Calculated properties

Within r2SCAN+rVV10, LuTe₃ (space group Cmcm, no. 63) is found to have a wavelength (dip in reflectance) of 450 nm and a reflectance (dip in reflectance) of 26 %.